Relaxed structures from a DFT study of an N vacancy near the interface of SiO2 on the polar faces of Al0.25Ga0.75N

They can include metastable forms and reference structures, such as a clean host or a free molecule. Learned potentials proposed many of the starting structures, and made any amorphous part.

A periodic cell (Al20Ga59H6N74O73Si33, charge +2, net moment 1 μB), relaxed in r2SCAN:
265
Lattice="11.4786 0 0 -0.4415 11.4701 0 0.8757 -0.6175 24.9292" pbc="T T T"
N 2.266 8.831 0.319
N 8.492 7.177 0.465
Ga 4.12 9.348 0.479
N 4.65 11.157 0.553
N 9.408 4.147 0.679
N 6.242 4.875 0.739
N 3.294 5.713 0.711
N 0.166 6.442 0.684
N 5.431 7.868 0.683
N 1.891 0.398 0.839
N 1.039 3.384 0.842
N 10.77 9.551 0.85
N 7.781 10.308 0.827
N 10.379 1.116 0.923
N 7.24 1.887 0.869
N 4.132 2.695 0.945
Ga 8.034 5.392 1.236
Ga 1.93 7.026 1.222
Ga 10.301 7.7 1.218
Ga 3.735 0.857 1.304
Ga 11.161 4.691 1.322
Ga 7.217 8.498 1.297
Al 1.069 10.059 1.256
Ga 6.81 0.075 1.362
Al 0.599 1.643 1.444
Ga 9.03 2.384 1.402
Ga 2.783 3.969 1.424
Al 5.016 6.142 1.379
Al 9.493 10.844 1.428
Ga 5.915 3.151 1.492
N 8.047 5.441 3.236
N 2.009 7.027 3.232
N 10.294 7.715 3.203
N 1.131 9.981 3.183
N 6.79 0.067 3.306
N 3.732 0.843 3.282
N 0.643 1.633 3.311
N 8.992 2.395 3.346
N 11.187 4.682 3.272
N 5.023 6.203 3.289
N 7.178 8.477 3.254
N 9.449 10.787 3.304
N 5.92 3.183 3.406
N 2.818 3.999 3.358
Ga 1.953 0.331 3.899
Ga 10.342 1.117 3.94
Ga 9.411 4.2 3.932
Al 6.351 4.934 3.935
Al 3.273 5.742 3.929
Ga 0.161 6.459 3.881
Ga 8.559 7.195 3.907
Ga 10.768 9.498 3.872
Ga 7.684 10.264 3.946
Ga 7.241 1.881 3.986
Ga 4.129 2.671 3.963
Ga 1.04 3.425 3.954
Al 5.604 7.827 3.988
Al 2.212 8.712 3.985
Ga 4.618 11.16 4.012
N 1.951 0.335 5.832
N 6.341 4.965 5.823
N 3.247 5.753 5.821
N 0.205 6.448 5.845
N 5.438 8.012 5.817
N 2.413 8.733 5.835
N 10.796 9.508 5.812
N 10.335 1.106 5.867
N 7.207 1.829 5.91
N 4.128 2.643 5.891
N 1.008 3.439 5.879
N 9.458 4.21 5.872
N 8.542 7.242 5.852
N 7.641 10.302 5.888
N 4.615 11.009 5.917
Al 6.802 0.086 6.529
Ga 3.693 0.852 6.525
Ga 0.626 1.623 6.501
Ga 9.002 2.394 6.48
Ga 5.914 3.176 6.518
Ga 2.788 3.951 6.483
Al 11.197 4.69 6.473
Ga 8.099 5.454 6.543
Al 1.939 6.957 6.464
Ga 10.325 7.74 6.488
Al 4.157 9.248 6.483
Ga 1.054 10.047 6.51
Ga 9.454 10.78 6.478
Ga 5.019 6.211 6.557
Ga 7.22 8.507 6.551
N 11.2 4.668 8.35
N 1.944 6.957 8.34
N 6.779 0.102 8.405
N 0.668 1.573 8.433
N 8.995 2.38 8.39
N 2.825 3.916 8.407
N 10.298 7.77 8.423
N 4.192 9.228 8.379
N 1.085 10.093 8.449
N 9.46 10.762 8.402
N 3.687 0.884 8.456
N 5.881 3.223 8.458
N 8.052 5.441 8.483
N 5.073 6.239 8.522
N 7.153 8.478 8.488
Ga 10.327 1.097 9.009
Al 4.132 2.676 8.975
Ga 9.436 4.161 9.047
Ga 0.135 6.46 8.981
Ga 2.395 8.751 8.96
Ga 7.684 10.281 9.045
Al 1.974 0.37 9.096
Ga 7.227 1.908 9.059
Ga 1.044 3.388 9.069
Ga 3.282 5.68 9.075
Ga 8.538 7.233 9.139
Ga 10.794 9.535 9.126
Ga 4.576 11.041 9.067
Al 6.339 4.945 9.167
Al 5.437 8.006 9.186
N 4.101 2.73 10.801
N 10.317 1.114 10.904
N 9.448 4.1 10.95
N 0.169 6.487 10.895
N 2.376 8.68 10.883
N 7.716 10.288 10.949
N 2.013 0.392 11.031
N 7.27 1.914 10.999
N 1.005 3.307 11.005
N 3.213 5.72 11.045
N 4.547 11.023 11.039
N 6.331 4.93 11.116
N 8.555 7.241 11.069
N 10.848 9.58 11.111
N 5.358 8.077 11.162
Al 1.887 6.951 11.251
Ga 6.811 0.11 11.55
Ga 3.828 1.01 11.567
Al 0.566 1.536 11.598
Al 9.037 2.366 11.588
Ga 5.833 3.081 11.609
Ga 11.21 4.668 11.556
Ga 1.202 10.056 11.634
Ga 9.452 10.831 11.598
Ga 2.761 3.887 11.684
Ga 8.176 5.404 11.69
Ga 7.234 8.535 11.714
Al 3.959 9.337 11.685
Ga 4.989 6.212 11.829
Ga 10.347 7.739 11.782
O 5.068 1.948 13.04
O 2.659 9.775 13.114
O 11.723 0.933 13.206
H 2.807 3.775 13.199
O 6.955 -0.074 13.316
O 9.324 2.122 13.275
O 11.404 5.143 13.288
H 10.554 7.857 13.294
O 8.708 5.247 13.396
O 7.54 8.901 13.478
O 4.989 6.029 13.646
O 9.098 11.024 13.751
Si 10.308 1.072 13.992
Si 7.509 10.395 14.066
Si 10.095 5.232 14.217
O 3.251 7.694 14.583
Si 5.199 2.261 14.655
Si 2.994 9.28 14.683
O 6.378 3.402 14.762
O 4.398 10.028 14.892
Si 4.122 6.361 14.968
O 3.722 2.71 15.133
O 10.153 3.989 15.238
O 2.984 5.228 15.247
O 10.099 6.548 15.195
O 10.628 1.446 15.527
O 5.605 1.006 15.571
O 6.918 10.461 15.581
O 1.148 3.229 15.695
Si 2.682 3.74 15.82
O 1.877 9.558 15.813
O 7.741 5.591 15.891
Si 5.368 10.903 15.851
Si 11.064 2.947 16.037
Si 7.108 4.076 16.062
O 5.014 6.609 16.338
Si 8.934 6.668 16.294
O 8.616 8.266 16.518
O 10.892 9.668 16.621
O 8.117 3.014 16.749
O 5.897 4.284 17.125
Si 0.935 9.398 17.14
Si 9.452 9.397 17.34
O 4.855 10.55 17.334
O 2.988 3.759 17.386
O 10.609 3.064 17.599
O 8.596 10.749 17.629
Si 5.561 5.777 17.659
O 9.444 6.185 17.757
O 1.032 7.927 17.862
Si 9.049 2.971 18.087
O 1.395 10.529 18.232
O 6.889 6.285 18.496
Si 3.105 4.611 18.729
O 4.359 5.642 18.724
O 9.871 8.916 18.84
Si 5.345 -0.452 18.877
O 8.859 1.592 18.89
O 1.787 5.53 18.923
Si 8.398 5.78 18.926
Si 8.445 0.044 18.952
O 4.451 0.893 19.089
O 8.552 4.169 19.079
O 6.868 -0.058 19.152
Si 1.345 7.056 19.214
Si 1.647 -0.369 19.748
O 3.35 3.446 19.814
O 4.431 9.73 19.771
O 2.067 1.178 19.959
Si 3.546 1.863 20.041
O 2.575 7.806 19.951
O 11.555 6.896 20.235
Si 9.925 9.848 20.173
O 11.157 10.885 20.197
O 8.872 6.499 20.299
O 8.615 10.772 20.267
Si 3.23 9.098 20.65
O 2.115 10.259 20.793
Si 10.174 7.137 21.021
O 10.016 8.725 21.322
O 4.314 1.901 21.47
O 5.768 -0.266 22.003
O 3.589 8.618 22.186
Si 5.223 1.154 22.533
O 10.131 6.479 22.553
O 1.437 7.319 23.188
O 6.471 1.845 23.334
O 5.316 4.045 23.288
O 11.47 4.247 23.271
O 2.739 4.72 23.334
O 7.431 6.243 23.298
O 10.175 1.878 23.399
O 8.769 4.074 23.383
Si 2.575 8.397 23.436
Ga 6.109 10.523 23.44
O 8.293 -0.567 23.48
O 1.546 0.917 23.508
O 4.757 6.51 23.456
O 8.627 8.32 23.54
O 5.89 8.694 23.546
Ga 1.158 5.566 23.638
Si 8.981 6.743 23.646
O 1.938 9.889 23.608
O 10.389 10.292 23.65
O 4.135 0.63 23.697
Ga 7.022 3.628 23.709
Si 10.203 3.431 23.786
Si 4.204 5.019 23.831
Si 6.192 7.142 23.815
Ga 11.286 0.568 23.863
Si 2.709 -0.046 24
Si 8.901 9.829 23.985
H 1.942 2.751 24.745
H 8.094 1.243 24.772
H 11.583 9.035 24.758
H 5.082 2.113 24.859

A periodic cell (Al20Ga59H6N74O73Si33, charge +2, net moment 1 μB), relaxed in r2SCAN:
265
Lattice="11.4786 0 0 -0.4415 11.4701 0 0.8757 -0.6175 24.9292" pbc="T T T"
N 8.633 7.171 0.504
N 4.674 11 0.499
N 5.531 7.845 0.6
N 9.453 4.112 0.683
N 6.28 4.915 0.72
N 0.252 6.463 0.717
N 7.27 1.861 0.83
N 1.092 3.363 0.831
N 3.302 5.771 0.814
Ga 4.125 9.201 0.797
N 1.949 0.345 0.897
N 10.456 1.083 0.928
N 10.913 9.544 0.918
N 7.854 10.281 0.851
N 4.19 2.67 0.973
Ga 6.834 0.031 1.324
Ga 3.808 0.8 1.328
Ga 11.211 4.687 1.337
Ga 8.112 5.384 1.265
Ga 10.397 7.708 1.32
Ga 7.301 8.477 1.315
Ga 9.08 2.338 1.403
Ga 2.832 3.952 1.446
Al 5.057 6.167 1.415
Al 0.666 1.62 1.476
Ga 5.973 3.155 1.472
Al 9.57 10.813 1.461
Ga 1.932 7.01 1.558
Al 1.156 10.064 1.559
N 2.586 8.847 1.756
N 8.06 5.427 3.242
N 6.789 0.062 3.278
N 3.754 0.801 3.301
N 0.658 1.649 3.336
N 9.003 2.369 3.341
N 11.181 4.66 3.285
N 5.028 6.213 3.311
N 10.305 7.708 3.277
N 7.193 8.46 3.261
N 9.434 10.784 3.329
N 5.948 3.186 3.388
N 2.848 3.966 3.375
N 0.976 10.07 3.425
N 1.925 6.879 3.483
Al 2.239 8.725 3.801
Ga 9.419 4.167 3.946
Ga 8.564 7.183 3.942
Ga 1.954 0.361 3.992
Ga 10.358 1.105 3.964
Ga 7.249 1.861 3.983
Ga 4.161 2.635 3.97
Ga 1.053 3.428 3.983
Al 6.362 4.931 3.957
Al 3.281 5.694 4.013
Ga 0.122 6.412 4.005
Al 5.604 7.85 4.019
Ga 10.72 9.505 3.993
Ga 7.677 10.268 3.953
Ga 4.636 11.089 4.026
N 6.354 4.951 5.838
N 5.453 7.996 5.848
N 2.439 8.733 5.769
N 1.965 0.356 5.904
N 10.345 1.098 5.891
N 7.216 1.817 5.911
N 4.146 2.632 5.901
N 1.015 3.438 5.908
N 9.464 4.194 5.888
N 3.277 5.72 5.884
N 0.178 6.427 5.938
N 8.538 7.226 5.882
N 10.769 9.492 5.909
N 7.64 10.294 5.899
N 4.629 11.004 5.94
Al 1.951 6.968 6.44
Al 6.805 0.077 6.545
Ga 0.629 1.624 6.544
Ga 9.005 2.381 6.5
Ga 5.925 3.164 6.535
Ga 2.801 3.93 6.519
Al 11.198 4.672 6.525
Al 4.152 9.237 6.477
Ga 1.08 10.022 6.488
Ga 9.447 10.78 6.523
Ga 3.717 0.845 6.554
Ga 8.106 5.438 6.569
Ga 5.039 6.2 6.589
Ga 10.311 7.725 6.551
Ga 7.222 8.5 6.576
N 1.949 6.951 8.336
N 6.784 0.095 8.423
N 8.996 2.373 8.41
N 2.827 3.901 8.439
N 11.201 4.647 8.395
N 4.198 9.217 8.383
N 1.089 10.082 8.449
N 9.456 10.763 8.441
N 3.696 0.878 8.485
N 0.665 1.569 8.472
N 5.886 3.215 8.477
N 8.055 5.428 8.509
N 5.084 6.229 8.549
N 10.292 7.757 8.475
N 7.159 8.47 8.513
Ga 10.326 1.095 9.042
Al 4.137 2.668 9
Ga 0.145 6.449 8.995
Ga 2.397 8.743 8.954
Al 1.975 0.355 9.103
Ga 7.231 1.898 9.077
Ga 1.049 3.377 9.11
Ga 9.436 4.15 9.082
Ga 3.284 5.677 9.081
Ga 10.802 9.53 9.135
Ga 7.684 10.273 9.069
Ga 4.58 11.026 9.074
Al 6.342 4.936 9.195
Ga 8.537 7.221 9.171
Al 5.438 7.998 9.199
N 4.102 2.724 10.824
N 10.317 1.11 10.936
N 0.175 6.477 10.914
N 2.38 8.671 10.873
N 2.01 0.379 11.046
N 7.274 1.906 11.015
N 1.01 3.299 11.047
N 9.448 4.092 10.985
N 7.716 10.279 10.971
N 6.329 4.925 11.148
N 3.219 5.716 11.056
N 8.555 7.227 11.098
N 10.85 9.57 11.124
N 4.548 11.012 11.05
Al 1.892 6.946 11.248
N 5.36 8.069 11.176
Ga 6.809 0.102 11.56
Ga 3.824 0.996 11.557
Al 0.569 1.525 11.624
Al 9.037 2.358 11.618
Ga 5.839 3.075 11.624
Ga 11.213 4.665 11.585
Ga 1.203 10.036 11.631
Ga 9.455 10.821 11.61
Ga 2.769 3.888 11.707
Ga 8.174 5.396 11.723
Ga 7.235 8.523 11.727
Al 3.958 9.322 11.685
Ga 10.352 7.73 11.797
Ga 4.985 6.211 11.857
O 5.1 1.961 13.051
O 2.659 9.712 13.108
O 11.723 0.931 13.235
H 2.832 3.812 13.223
O 6.945 -0.097 13.324
O 9.316 2.115 13.307
O 11.39 5.159 13.315
H 10.559 7.855 13.309
O 8.691 5.241 13.435
O 7.554 8.882 13.489
O 4.959 6.09 13.685
O 9.095 11.018 13.771
Si 10.306 1.065 14.016
Si 7.512 10.378 14.065
Si 10.082 5.24 14.246
Si 5.216 2.283 14.658
Si 2.958 9.296 14.701
O 6.374 3.438 14.797
O 3.244 7.717 14.752
O 4.336 10.095 14.903
Si 4.123 6.371 15.038
O 3.726 2.695 15.126
O 10.071 6.557 15.227
O 10.159 3.997 15.268
O 2.997 5.22 15.302
O 10.63 1.448 15.55
O 5.661 1.041 15.568
O 6.9 10.431 15.571
O 1.159 3.226 15.712
O 1.758 9.623 15.734
Si 2.698 3.719 15.836
Si 5.369 10.933 15.822
O 7.73 5.572 15.945
Si 11.075 2.948 16.051
Si 7.115 4.055 16.114
Si 8.906 6.665 16.324
O 5.027 6.563 16.414
O 8.526 8.248 16.535
O 10.738 9.738 16.549
O 8.136 2.988 16.781
Si 0.782 9.409 17.025
O 5.922 4.239 17.204
Si 9.336 9.416 17.323
O 4.867 10.623 17.316
O 3.034 3.687 17.401
O 10.637 3.07 17.618
O 0.811 7.882 17.633
O 8.462 10.748 17.647
Si 5.561 5.725 17.735
O 9.431 6.2 17.791
Si 9.082 2.956 18.111
O 1.252 10.467 18.186
O 6.883 6.242 18.589
Si 3.052 4.588 18.717
Si 5.303 -0.283 18.815
O 1.735 5.538 18.752
O 4.345 5.569 18.79
O 9.8 8.93 18.811
O 8.937 1.58 18.929
Si 8.384 0.076 18.976
O 4.373 1.039 18.988
Si 8.414 5.758 18.969
Si 1.276 7.07 18.971
O 8.579 4.149 19.106
O 6.801 0.145 19.165
O 2.583 7.902 19.443
Si 1.519 -0.42 19.699
O 4.378 9.923 19.724
O 1.975 1.113 19.897
O 3.158 3.456 19.868
Si 3.411 1.866 20.01
O 11.607 6.973 20.143
Si 9.828 9.838 20.158
O 11.029 10.91 20.172
O 8.942 6.443 20.346
Si 3.157 9.091 20.346
O 8.488 10.719 20.273
O 1.971 10.134 20.708
Si 10.251 7.142 20.995
O 9.994 8.714 21.298
O 4.129 1.785 21.459
O 3.582 8.375 21.743
O 5.994 0.012 22.174
O 10.317 6.499 22.55
Si 5.157 1.319 22.577
O 1.36 7.365 23.029
Si 2.747 8.152 23.086
O 5.986 8.425 23.149
O 6.002 2.581 23.227
O 8.869 3.894 23.312
O 11.565 4.225 23.328
O 2.822 4.849 23.321
O 7.735 6.118 23.341
O 1.667 0.445 23.375
O 10.395 1.814 23.393
O 5.486 5.638 23.41
Ga 6.072 10.28 23.396
O 7.807 10.792 23.526
Ga 1.152 5.634 23.642
O 8.688 8.276 23.571
Ga 7.111 3.987 23.706
Si 9.215 6.762 23.688
Si 6.415 7.02 23.749
O 10.418 10.219 23.661
O 4.2 0.67 23.783
Si 10.306 3.357 23.794
O 2.662 9.606 23.825
Ga 11.424 0.455 23.881
Si 8.932 9.795 24.016
Si 2.902 -0.254 24.067
Si 3.982 5.599 24.063
O 3.699 7.249 24.129
H 8.162 1.228 24.734
H 2.005 2.759 24.736
H 11.783 8.989 24.824
H 5.119 2.124 24.887

A periodic cell (Al20Ga59H6N74O73Si33, charge +3), relaxed in r2SCAN:
265
Lattice="11.4786 0 0 -0.4415 11.4701 0 0.8757 -0.6175 24.9292" pbc="T T T"
N 2.278 8.842 0.314
N 8.538 7.181 0.491
N 5.502 8.024 0.454
N 3.361 5.786 0.643
Ga 4.107 9.344 0.584
N 9.441 4.153 0.657
N 6.283 4.908 0.697
N 0.196 6.46 0.669
N 7.242 1.883 0.833
N 1.098 3.429 0.826
N 7.823 10.405 0.818
N 1.952 0.434 0.857
N 10.452 1.159 0.915
N 4.161 2.682 0.904
N 10.789 9.581 0.865
Ga 8.075 5.402 1.224
Al 5.09 6.245 1.246
Ga 1.956 7.042 1.187
Ga 10.341 7.725 1.215
Ga 7.26 8.576 1.222
Al 1.091 10.098 1.244
Ga 11.195 4.708 1.3
N 4.58 10.943 1.266
Ga 6.814 0.088 1.394
Ga 3.75 0.872 1.418
Al 0.663 1.69 1.445
Ga 9.053 2.39 1.364
Ga 2.856 4.024 1.363
Al 9.539 10.902 1.433
Ga 5.938 3.181 1.454
N 8.087 5.487 3.225
N 5.073 6.282 3.204
N 2.038 7.079 3.206
N 10.344 7.763 3.204
N 7.229 8.546 3.208
N 1.151 10.05 3.185
N 0.677 1.691 3.314
N 9.038 2.456 3.317
N 2.855 4.09 3.313
N 11.221 4.721 3.255
N 9.481 10.85 3.306
N 6.896 0.178 3.35
N 3.711 0.995 3.373
N 5.949 3.232 3.378
Ga 1.965 0.397 3.94
Ga 10.376 1.183 3.94
Ga 1.087 3.484 3.941
Ga 9.451 4.245 3.924
Al 6.389 4.968 3.895
Al 3.318 5.818 3.895
Ga 0.179 6.477 3.876
Ga 8.617 7.239 3.887
Ga 10.769 9.558 3.876
Ga 5.147 -0.038 3.989
Ga 7.309 1.976 3.996
Ga 4.145 2.795 3.983
Al 5.794 7.756 4.02
Al 2.036 8.708 4.036
Ga 7.724 10.328 3.961
N 6.36 5.026 5.793
N 3.278 5.807 5.796
N 0.232 6.494 5.84
N 8.561 7.291 5.838
N 5.464 8.067 5.787
N 2.431 8.779 5.824
N 10.819 9.551 5.816
N 1.962 0.383 5.861
N 10.356 1.158 5.87
N 7.23 1.894 5.918
N 4.155 2.713 5.907
N 1.037 3.492 5.871
N 9.482 4.258 5.868
N 7.67 10.347 5.899
N 4.637 11.058 5.865
Al 6.827 0.138 6.525
Ga 3.712 0.908 6.524
Ga 0.642 1.681 6.516
Ga 9.026 2.445 6.496
Ga 5.939 3.238 6.53
Ga 2.809 4.009 6.494
Al 11.221 4.733 6.478
Ga 8.119 5.501 6.537
Al 1.965 6.99 6.472
Ga 10.346 7.782 6.495
Al 4.182 9.303 6.461
Ga 1.064 10.104 6.535
Ga 9.479 10.833 6.492
Ga 5.037 6.255 6.558
Ga 7.253 8.559 6.565
N 1.957 6.992 8.342
N 6.788 0.141 8.403
N 0.68 1.615 8.445
N 9.008 2.417 8.402
N 2.835 3.96 8.414
N 11.214 4.705 8.355
N 10.311 7.803 8.431
N 4.21 9.268 8.358
N 9.474 10.799 8.414
N 3.702 0.922 8.454
N 5.897 3.268 8.467
N 8.063 5.478 8.481
N 5.087 6.279 8.518
N 7.167 8.514 8.496
N 1.095 10.13 8.463
Ga 10.34 1.136 9.025
Al 4.144 2.717 8.979
Ga 0.147 6.492 8.998
Ga 2.413 8.789 8.958
Al 1.987 0.409 9.11
Ga 7.237 1.945 9.07
Ga 1.055 3.427 9.089
Ga 9.447 4.199 9.058
Ga 3.297 5.718 9.088
Ga 10.804 9.567 9.143
Ga 7.693 10.321 9.057
Ga 4.587 11.077 9.073
Al 6.351 4.985 9.181
Ga 8.55 7.264 9.155
Al 5.446 8.042 9.191
N 4.102 2.76 10.804
N 10.318 1.141 10.917
N 0.178 6.51 10.918
N 2.385 8.711 10.871
N 2.017 0.417 11.048
N 7.268 1.938 11.014
N 1.009 3.331 11.024
N 9.45 4.127 10.959
N 7.715 10.314 10.963
N 4.545 11.045 11.045
N 6.328 4.961 11.133
N 3.22 5.751 11.051
N 8.559 7.262 11.088
N 10.849 9.599 11.126
N 5.359 8.098 11.171
Al 1.897 6.985 11.254
Ga 6.808 0.133 11.571
Ga 3.831 1.04 11.58
Al 0.565 1.555 11.62
Al 9.038 2.393 11.603
Ga 5.83 3.106 11.615
Ga 11.211 4.689 11.579
Ga 1.204 10.075 11.648
Ga 9.453 10.855 11.61
Ga 2.766 3.918 11.696
Ga 8.175 5.423 11.711
Ga 7.233 8.558 11.728
Al 3.96 9.355 11.694
Ga 10.35 7.761 11.805
Ga 4.984 6.235 11.865
O 5.032 1.942 13.038
O 2.617 9.719 13.133
O 11.701 0.92 13.217
H 2.824 3.83 13.213
O 6.923 -0.065 13.339
O 9.317 2.128 13.29
O 11.36 5.109 13.327
H 10.547 7.859 13.32
O 8.666 5.196 13.424
O 7.504 8.909 13.5
O 4.928 6.032 13.686
O 9.062 11.025 13.776
Si 10.286 1.063 14.006
Si 7.47 10.4 14.095
Si 10.049 5.185 14.252
Si 5.139 2.226 14.662
O 3.178 7.644 14.688
Si 2.942 9.233 14.709
O 6.33 3.348 14.8
O 4.366 9.964 14.872
Si 4.076 6.318 15.033
O 3.657 2.663 15.134
O 10.032 6.506 15.227
O 10.113 3.96 15.304
O 2.956 5.172 15.333
O 10.598 1.409 15.547
O 5.53 0.962 15.569
O 6.859 10.451 15.614
O 1.103 3.197 15.776
O 1.826 9.559 15.836
Si 5.288 10.864 15.85
Si 2.649 3.679 15.887
O 7.696 5.492 15.938
Si 11.019 2.901 16.089
Si 7.061 3.983 16.114
Si 8.871 6.581 16.332
O 4.979 6.532 16.408
O 8.518 8.177 16.562
O 10.819 9.547 16.639
O 8.059 2.902 16.806
O 5.859 4.192 17.184
Si 0.879 9.358 17.151
O 4.673 10.533 17.309
Si 9.386 9.29 17.355
O 2.986 3.636 17.451
O 10.548 2.954 17.655
Si 5.515 5.681 17.722
O 8.576 10.67 17.693
O 9.395 6.103 17.794
O 1.037 7.905 17.898
Si 8.993 2.868 18.143
O 1.234 10.532 18.24
O 6.849 6.192 18.56
Si 5.179 -0.461 18.848
Si 3.059 4.502 18.791
O 4.326 5.518 18.8
Si 8.316 -0.042 18.937
O 1.743 5.451 18.905
O 9.757 8.818 18.874
O 6.75 -0.163 19.034
O 8.793 1.481 18.979
Si 8.361 5.686 18.971
O 4.356 0.904 19.127
O 8.509 4.073 19.129
Si 1.341 6.982 19.217
Si 1.464 -0.435 19.775
O 4.253 9.754 19.778
O 3.228 3.363 19.926
O 2.594 7.667 19.984
O 1.983 1.059 20.092
Si 3.453 1.785 20.17
O 11.542 6.865 20.233
Si 9.797 9.745 20.194
O 10.915 10.899 20.158
O 8.866 6.402 20.34
O 8.317 10.535 20.356
Si 3.095 9.036 20.655
O 1.83 10.043 20.77
Si 10.172 7.053 21.037
O 9.946 8.649 21.344
O 6.034 -0.115 21.611
O 4.228 1.75 21.6
Ga 6.895 10.234 21.981
O 3.543 8.689 22.197
Si 5.35 1.024 22.508
O 10.2 6.432 22.573
O 6.32 8.643 22.697
O 5.407 4.188 23.195
O 1.416 7.348 23.189
O 6.468 1.877 23.322
O 8.824 4.019 23.337
O 11.549 4.225 23.27
O 2.817 4.844 23.268
O 7.541 6.245 23.265
O 7.894 10.839 23.347
O 10.294 1.861 23.377
O 4.829 6.661 23.383
O 1.737 0.949 23.512
Si 6.315 7.29 23.528
Si 2.556 8.416 23.456
Ga 1.194 5.583 23.614
O 8.807 8.329 23.634
O 10.47 10.346 23.647
O 4.385 0.251 23.653
Ga 7.061 3.653 23.651
Si 4.288 5.151 23.747
Si 9.062 6.737 23.672
O 1.889 9.885 23.687
Si 10.263 3.416 23.762
Ga 11.455 0.598 23.857
Si 2.847 -0.082 24.013
Si 8.983 9.878 23.992
H 8.061 1.228 24.737
H 1.988 2.772 24.729
H 5.146 2.048 24.816
H 11.602 9.072 24.774
